Calculated properties

Q: What does r2SCAN+rVV10 give for the ligand transfer F* + SiF2Cl2 → Cl* + SiF3Cl, which hands Cl to a top Si atom (originally bonded to 3 O and 1 F) on α-cristobalite SiO2(101) with an F coverage of 4.9 nm⁻² (in-plane supercell area: 1.63 nm2)?
A: The bond length of the newly formed Cl–Si bond in the product state is 2.01 angstrom.